Crystal, Case, Theory, Remark, Rise of the NH (at 4.76 fs) [Å], Rise of the NH (at 10.3 fs) [Å], Rise of the NH (at 18.48 fs) [Å], Rise of the NH (at 30.84 fs) [Å], Rise of the NH (at 44.21 fs) [Å], Rise of the NH (at 58.4 fs) [Å]
"amorphous Si2N2O with 1.7 NH2, 3.4 OH and 3.4 NH per nm²", "recoil ejection of NH from the surface, kick along the outward normal to the group NH as a whole, which has 2 N-Si bonds to the surface and whose N lies 1.94 Å below the highest atom, 1.18 nm² cell at 0 K, one trajectory after a recoil of 10.66 eV", r²SCAN molecular dynamics, a learned potential made the glass, 0.54, 1.03, 1.52, 2.00, 2.51, 3.01